DFT results

With r²SCAN+rVV10, we obtain for Sc3In3AlN7 (R3m) (remark: doubtful: it includes the strain energy of another functional's geometry) a formation energy from the elements of -1.1 eV/atom.
With BEEF-vdW, we obtain for Cu3Au-type VIr3 (3 GPa) a mean density of states in a window of roughly ±0.2 eV centred on EF of 0.571 states/eV per atom and an average electron speed at the Fermi level of 4.623 10⁵ m/s.
Calculations on rutile SnO2 (P42/mnm) (+1.2% shear strain between [001] and [110]) with PBEsol yield an E_strained − E_unstrained of 0.490 meV atom⁻¹ and a shear stress component of 1.074 GPa.
With r2SCAN, we obtain for Ti2In2N (R-3m) a lowest optical phonon frequency at Γ (imaginary shown as negative) of 58.16 cm-1.